Calculated properties

[HSE06] Sr3Al3Ge2NbO14 [P321], on the lattice of Sr3Ga3Ge2NbO14: computed E_g^dir = 5.545 eV
[HSE06] CdZn3S2Se2 [Cmm2, orthorhombic]: computed E_g^dir = 2.436 eV, directionally averaged hole effective mass (harmonic mean) = 0.379 m_0
[HSE06+D3] Sb2Te3 [P-3m1, trigonal], uniaxial strain ∥ [1-100]: +3%, transverse dimensions constant: computed E_g^dir = 0.576 eV, strain energy = 5.689 meV atom⁻¹, uniaxial normal stress (compression negative) = 1.835 GPa
[HSE06] IrBiS [P213], -2.4% uniaxial strain along [001]: computed E_g^dir = 1.758 eV, strain energy = 9.512 meV atom⁻¹, uniaxial normal stress (compression negative) = -6.615 GPa
[HSE06] θ-TaN [P-6m2, hexagonal], -3.6% (10-10) biaxial strain (remark: doubtful): computed E_g^dir = 0.651 eV
[WC] Cs2YScSe4 [P-3m1, trigonal], +3.6% biaxial strain in (11-20), no Poisson relaxation: computed E_g^dir = 1.869 eV
[B3LYP] In7GaP2As6 [Pmm2, orthorhombic]: computed E_g^dir = 0.846 eV
[GW (G₀W₀@HSE06)] In3GaAl2Sb6 [C222, orthorhombic]: computed E_g^dir = 1.058 eV